{"formula": "a-In–Ga–Zn–O with cation ratio In:Ga:Zn = 3:1:2", "case": "Ga atom (bonded to 5 O at 1.87 to 2.07 Å), defect-free, quenched sample 4", "xc": "HSE06 on r2SCAN geometries", "remark": "such values missed their lab check; a learned potential made the glass", "gallium-71 quadrupolar coupling C_Q [MHz]": -13.6}
{"formula": "In vacancy with 3 added H atoms near the amorphous HfO2/amorphous In3GaZn2O8 interface", "case": "3.2 Å into the amorphous In3GaZn2O8 from interface 1", "xc": "r2SCAN", "remark": "one site in one model; not checked against measurements", "binding energy (positive if bound) relative to 3 separate atoms of interstitial H 6.3 Å into the amorphous In3GaZn2O8, Fermi level at mid-gap of amorphous In3GaZn2O8 [eV]": 2.41, "binding energy of 3 H atoms relative to separate interstitials 6.3 Å into amorphous In3GaZn2O8 (positive if bound), Fermi level at the amorphous In3GaZn2O8 conduction-band edge [eV]": 2.78}
{"formula": "borophosphosilicate glass with three B and two P to 14 Si (modelled as Si28B6P4O75)", "case": "reaction P-O + HF → P-F + H-O of one molecule with one P-O bond, at one 1.57 Å bond picked as typical, with the attacked P bonded to 4 O, and the leaving O to 1 P and 1 Si at an angle of 134° to the bond, with the molecule beside it, before it reacts", "xc": "r2SCAN+rVV10", "remark": "the glass is a bond-switching model", "P–O distance (attacked atom to leaving atom) [Å]": 1.55, "P···F separation of the attacked centre and the guest molecule's F [Å]": 3.23, "d(F_molecule–H_transferred) [Å]": 0.98, "leaving O–transferred H separation [Å]": 3.81}
{"formula": "gallium arsenide", "case": "gallium vacancy, charge -1, spin 1, about C3v symmetry, nucleus: Ga with 4 As at 2.43 to 2.48 Å, 4.58 Å from the atom with the most spin, mean of 3 alike", "xc": "r2SCAN on HSE06 geometries", "remark": "probably depends on the cell's size; the isotropic part lacks core polarization; in a test radical the isotropic part was over 25% off the all-electron value", "isotropic hf interaction constant a of ⁶⁹Ga [MHz]": 5.82, "axial hyperfine coupling constant b of ⁶⁹Ga (with A∥ = a + 2b) [MHz]": 1.42}
{"formula": "N_O defect in a-In-Ga-O (In/Ga = 1/5)", "case": "charge 0, with N bonded to Ga at 1.88 Å, Ga at 1.89 Å, Ga at 1.93 Å", "xc": "r2SCAN", "remark": "a learned potential made the glass", "Bader charge q_Bader of that N [e]": -1.17}
{"formula": "TiCl3(O2CH)(g) dissociating to TiCl3(g) and O2CH(g)", "xc": "PBE0-D3(BJ)//ωB97X-D3(BJ)", "remark": "not checked against measurements", "dissociation energy at 0 K [eV]": 3.80}
{"formula": "electron-impact ion-pair formation from gas-phase SbCl2(SH) yielding SbCl2⁺ and SH⁻", "xc": "CCSD(T)//ωB97X-D3(BJ)", "remark": "not checked against measurements", "thermochemical onset at 0 K [eV]": 8.60}
{"formula": "bare molybdenum(110)", "case": "reaction MoCl5 → MoCl4* + Cl* at a full inhibitor layer of acetylacetone (enol) (bound by Hacac → C5H7O2* + ½ H2; 3.3 per nm²), less one molecule per cell,, 1.54 nm² cell, gas at 10 Pa", "xc": "transition-state theory on r2SCAN+rVV10", "remark": "not checked against measurements; an unconfirmed saddle; the product can fall back, so it assumes a further step that takes 1 s; with estimated vibrations", "log10 of the site-normalised net rate (s⁻¹) at 250 °C, parallel reactions not considered": -4.7, "log10 of the site-normalised net rate (s⁻¹) at 400 °C, parallel reactions not considered": -3.7, "log10 of the site-normalised net rate (s⁻¹) at 550 °C, parallel reactions not considered": -3.0}
{"formula": "SiH(NMe2)3 adsorbed on Si(100)-(2×1), with one H on each dimer atom", "case": "coverage 0.85 per nm², intact", "xc": "RPBE-D3//r2SCAN+rVV10", "remark": "not checked against measurements", "adsorption energy E_ads (negative = exothermic) [eV]": -0.51}
{"formula": "interstitial O in amorphous In-Ga-Zn oxide (In:Ga:Zn = 5:1:3)", "case": "at a site where it rests at charge 0 as a peroxide ion, with O bonded to In at 2.17 Å, In at 2.21 Å, and O bonded to Zn at 2.00 Å, Zn at 2.07 Å, Zn at 2.19 Å", "xc": "HISS", "remark": "a learned potential made the glass; not checked against measurements, and a related check on crystals missed; one site in one model", "(0/2-) thermodynamic transition level below the conduction band edge [eV]": 1.35, "(0/2-) thermodynamic transition level above the valence band edge [eV]": 1.70}
{"formula": "rock salt GaN with Lu on 25% of the cation sites", "case": "stress-free, one quasi-random Ga36Lu12N48 cell", "xc": "LDA", "remark": "not checked against measurements", "a [Å]": 4.335}
{"formula": "β-silicon nitride", "case": "silicon-site gold, net spin 0 μB at charge -1 and 1 μB at charge -2, in a metastable form at charge -2", "xc": "r2SCAN", "remark": "the spin is unsure; such energies were too low in their lab check", "vertical emission energy for radiative capture of an electron by the defect in charge state -1 [eV]": 2.46, "vertical excitation energy from the defect level to the CBM, initial charge state -2 [eV]": 3.57, "vertical emission energy for radiative hole capture at charge state -2 [eV]": 1.42, "vertical hole photoionization energy of the defect in charge state -1 [eV]": 2.53}
{"formula": "gaseous Fe(CO)3(NH3)", "case": "name: amminetricarbonyliron", "xc": "PBE0-D3(BJ)//ωB97X-D3(BJ)", "remark": "not checked against measurements; a ground state's spin is unsure", "first adiabatic ionization energy [eV]": 6.48}
{"formula": "substitutional As at the Ni site 1.7 Å below the Ni/Si-terminated NiSi(111) surface", "case": "axes b < a < c", "xc": "BEEF-vdW on rescaled rev-vdW-DF2 geometries", "remark": "the same calculation in rev-vdW-DF2 missed its lab check on pure metals; metastable, as the impurity lies over 1 eV lower away from the site", "As_Ni defect formation energy with chemical potentials from gas-phase AsH3 minus 3/2 H2 for As and the ferromagnetic elemental solid for Ni [eV]": 1.89}
{"formula": "[Pt(C2O4)(H2O)2](aq)", "case": "square planar, singlet, ligand bound by 2 carboxyl O; ligand, in any protonation state: oxalate", "xc": "B3LYP-D4/C-PCM with no outer waters", "d(O–H) of the most positively charged hydrogen [Å]": 0.975, "ZPVE [kJ/mol]": 205.2, "CN(Pt)": 4}
{"formula": "amorphous SiO2 surface with an OH density of 4.1 nm⁻²", "case": "reaction O-H* + Hf(OtBu)4 → O-Hf(OtBu)3* + tBuOH (Hf(OtBu)4 = tetrakis(tert-butoxo)hafnium) at a full inhibitor layer of acetic acid (bound by AcOH + OH* → C2H3O2* + H2O; 3.4 per nm²), 1.45 nm² cell, gas at 10 Pa", "xc": "transition-state theory on r2SCAN+rVV10", "remark": "not checked against measurements; an unconfirmed saddle; one patch of a glass that a learned potential made; the slab has a lower form; with estimated vibrations", "Arrhenius activation energy referenced to the adsorbed state at 250 °C [eV]": 0.77, "log₁₀ of the Arrhenius prefactor for the surface reaction starting from the adsorbed state, in s⁻¹, at 250 °C": 13.1, "log10 of the first-order rate constant for reaction of the adsorbed species, in s⁻¹, at 250 °C": 5.7, "log10 of the reverse rate constant in s⁻¹ at 250 °C": 12.6, "lg of the reactive collision probability at the surface at 250 °C": -5.7}